PBEsol gives monoclinic ordered Sc0.5In0.25Ga0.125Al0.125N (Cm, No. 8) (under uniaxial strain of +3% in the [010] direction) a lattice constant a of 20.30 Å, a lattice parameter b of 3.248 Å, a lattice parameter c of 5.433 Å, a calculated density of 5.746 g/cm³, an average nearest-neighbour interatomic distance of 2.147 Å and a minimum first-shell distance around N of 2.060 Å.